Calculated properties

Compound  System  Method  Mean Be–N distance (defect Be to 2 N neighbours) [Å]  net spin magnetic moment [μ_B]
AlN (aluminum nitride)  (Be_{Al}–Ti_{Al}) defect complex, charge state +1, Cs symmetry  r²SCAN  1.703  1